First-principles data

HCl on the clean SrO-terminated tetragonal SrTiO3(001) surface (molecularly adsorbed at 0.83 per nm²) was studied in rev-vdW-DF2//r2SCAN+rVV10 (remark: not checked against measurements; the real surface's reconstruction is left out; at best metastable, as a reacted form is lower in r2SCAN+rVV10), where its electronic adsorption energy ΔE_ads, exothermic negative equals -0.26 eV.